Calculated properties

Formula  Case  Functional  d_min(Pd–S), q = +1 [Å]  Δr(Pd) from the lattice site, q = +1 [Å]  d_min(Pd–S), q = 0 [Å]  Δr(Pd) from the lattice site, q = 0 [Å]  d_min(Pd–S), q = -1 [Å]  Δr(Pd) from the lattice site, q = -1 [Å]
zinc-blende ZnS  Pd-for-Zn substitution (Pd_Zn)  DD-RSH-CAM  2.35  0.05  2.37  0.23  2.39  0.05